Calculated properties

According to r²SCAN, the Sb_{Bi} defect in cubic BiTi6Zn (Pm-3) (1 in 4) has a ΔE_sub of -1.16 eV.
At the HSE06 level, the Ca_{Sr} defect in cubic ordered Ba0.5Sr0.5Al2 (F-43m) (1 in 4) shows a ΔE_sub of -0.01 eV.
According to PBEsol, the Si_{Ag} defect in tetragonal AgTi2 (I4/mmm) (1 in 9) has a ΔE_sub of -0.65 eV.
At the HSE06 level, Ti substituting for Sc (site 1 of 2) in Sc2Se3 (C2/c) (1 in 12) (remark: doubtful: it includes the strain energy of another functional's geometry) shows a ΔE_sub of 1.63 eV.
According to r²SCAN+rVV10, the Fe_{Ni} defect (8-fold site) in hexagonal Ni5Si3 (P63/mcm) (1 in 20) has a ΔE_sub of 0.67 eV.
At the HSE06 level, the La_{Ca} defect in cubic ordered Ba0.875Ca0.125 (Fm-3m) (1 in 4) (remark: doubtful: it includes the strain energy of another functional's geometry) shows a ΔE_sub of 0.83 eV.
At the r²SCAN+D3(BJ)-ATM level, Ti substituting for V in LaVO4 (P21/c) (1 in 4) shows a ΔE_sub of 1.41 eV.
According to r²SCAN, the In_{Al} defect (8-fold site) in tetragonal Al3Rh2Ru (P4/mmm) (1 in 12) has a ΔE_sub of 1.89 eV.
According to PET-MAD-S 1.6 (machine-learned potential), the Zn_{Bi} defect in monoclinic Bi2O5Sr2 (P21/c) (1 in 8) has a ΔE_sub of 0.93 eV.
According to r²SCAN+SOC, Zn substituting for S in InS (Pnnm) (1 in 16) has a ΔE_sub of 3.86 eV.
At the vdW-DF2 level, the Re_{In} defect in rhombohedral indium sulphide (In2S3) (R-3c) (1 in 12) (remark: doubtful: it includes the strain energy of another functional's geometry) shows a ΔE_sub of 1.19 eV.
At the optB88-vdW level, the Mo_{V} defect in tetragonal IrV (1 in 16) (remark: doubtful: it includes the strain energy of another functional's geometry) shows a ΔE_sub of 0.49 eV.
According to r²SCAN+rVV10, Zn substituting for Ag (site 2 of 2) in Ag3NbSe2Te2 (Cmm2) (1 in 12) (remark: doubtful: it includes the strain energy of another functional's geometry) has a ΔE_sub of 0.01 eV.
According to MACE-MPA-0 (machine-learned potential), Ge substituting for As in Ag2ZnAsS4 (I-4) (1 in 4) has a ΔE_sub of -1.52 eV.
At the PBEsol level, the Cl_{Br} defect (4-fold site) in orthorhombic Ag2Br3Cs (Cmcm) (1 in 12) shows a ΔE_sub of -0.05 eV.
At the PET-OMat-S (machine-learned potential) level, Cl substituting for Se (4-fold site) in Rh4InSe8 (I-4m2) (1 in 16) shows a ΔE_sub of -0.54 eV.